At the vdW-DF-cx level, tetragonal CsO2 (I4/mmm) shows a m_spin(O) of 0.33 Bohr magnetons.